Simulation summary

formula & case & theory & remark & quadrupole coupling eQVzz/h of ¹⁷O [MHz] \\
\hline
baddeleyite-type hafnium(IV) oxide & point defect C_i, charge -1, spin 1/2, about C1 symmetry, nucleus: O with 4 Hf at 2.12 to 2.32 Å, 2.64 Å from the atom with the most spin & DD-PBE0 on HSE06 geometries & this charge is never the stable one; the sign means little, as η is near 1 & 0.51 \\
α-quartz silicon(IV) oxide & (N_O–Cu_i) defect complex, charge +2, spin 1, about C1 symmetry, nucleus: O with 2 Si at 1.63 to 1.67 Å, 3.46 Å from the atom with the most spin & PBEsol on HSE06 geometries & the sign means little, as η is near 1 & -4.42 \\